DFT results

compound, space group, system, functional, remark, surface energy per unit area [J/m^2]
tetragonal Au4Ti, I4/m, "(110) slab, 4.5 Å film", GGA-PBE, doubtful: it includes the strain energy of another functional's geometry, 1.15